Calculated properties

- YCoBN (P4/nmm, no. 129): MS1 formation energy -1.09 eV/atom
- LaPt2Al2 (I4/mmm): MACE-MPA-0 (machine-learned potential) elastic constant C44 35.99 GPa, Poisson's ratio (Hill average) 0.386, longitudinal speed of sound in a polycrystal 3.719 km/s, transverse speed of sound in a polycrystal 1.601 km/s, elastic Debye temperature 198.9 K
- PdNO₂Cl₆ (Cmmm, no. 65), at 1.5 GPa: r2SCAN+D3(BJ) density of states within about 0.2 eV of the Fermi level 0.569 states/eV per atom, spin polarisation near the Fermi level -69.54 %, largest spin moment on one atom 0.137 μB
- intermetallic NbNi₂Al₃ (P4/mmm, no. 123): r²SCAN density 6.046 g/cm³, mean distance to the nearest neighbour 2.534 Å, lattice constant a 2.859 Å, lattice constant c 9.787 Å, mean distance from the Nb site to its 12 nearest neighbours 2.864 Å
- KRb₃H₄Po₄ (Imm2, no. 44): GAM density of states within about 0.4 eV of the Fermi level 0.505 states/eV per atom
- Li2SnO3 (C2/c): GGA-PBEsol mean electronic relative permittivity 3.408, long-wavelength refractive index (mean over directions) 1.846
- MgHg₅Se₄Te₂ (P3m1, no. 156), +1% biaxial strain in the (0001) plane: LDA energy relative to the unstrained cell 1.481 meV/atom, mean in-plane stress, positive in tension 0.828 GPa
- barium ruthenium rhodium germanide (Ba₂RuRhGe₂) (P4̄m2, no. 115), +1% uniaxial strain along [100], other dimensions held: HSE computed band gap 0.00 eV
- Tl3In2P3S3 (Pmm2): GGA-PBEsol highest zone-centre vibration of the computed cell 328.0 cm⁻¹, energy of mixing from In5P3S3 and Tl5P3S3 in the Pmm2 structure 9.667 meV/atom
- intermetallic TaZrWMo (P4mm, no. 99): PET-OMat-S (machine-learned potential) shear modulus (Hill average) 37.98 GPa, Young's modulus (Hill average) 106.5 GPa, elastic constant C11 264.3 GPa, elastic constant C12 146.0 GPa, elastic constant C13 138.0 GPa, elastic constant C33 250.0 GPa
- intermetallic FeIr₇ (Fm3̄m, no. 225), at 20 GPa: GGA-PBEsol (remark: not the ground state; without LO-TO splitting) highest zone-center phonon 247 cm-1
- Ra2ZrSnO6 (Fm-3m): r²SCAN lattice constant a 8.419 Å, density 8.436 g/cm³, mean distance to the nearest neighbour 2.273 Å, shortest distance from Ra to its first shell of neighbours 2.977 Å, longest distance from Ra to its first shell of neighbours 2.977 Å
- HgGa2PbCl4 (C2/m): PET-OMAD-S (machine-learned potential) bulk modulus 21 GPa
- Ba2As2O7 (Imma): HSE computed band gap 2.05 eV
- strontium calcium oxide (SrCa₅O₆) (C2/m, no. 12), -1.5% biaxial strain in the (001) plane, other dimensions held: rigid-ion Morse (force field) energy relative to the unstrained cell 5.133 meV/atom, mean in-plane stress, positive in tension -4.021 GPa
- LaPdGe2Si (I4mm), +2% biaxial strain in the (100) plane: AM05 volume 19.5 Å³/atom